Compound	Case	Method	Remark	Core-level Se 3d5/2 binding-energy shift (relative to Se bonded to 2 H in gaseous H2Se, after adding the adsorbate-free surface's work function) [eV]
Ir(111)-(2×2) with 0.25 ML of O in fcc sites	Se atom (bonded to 2 H, and to Ir of the surface) of intact adsorbed H2Se, coverage 0.98 per nm²	PBEsol ΔSCF on r2SCAN+rVV10 geometries	not checked against measurements	-0.71